Calculated properties

With r²SCAN, we obtain for MgCu2Al in Fm-3m an enthalpy of formation of -0.19 eV/atom. Calculations on CdAgLaP2 in P3m1, trigonal with r2SCAN+rVV10 yield an enthalpy of formation of -0.83 eV/atom.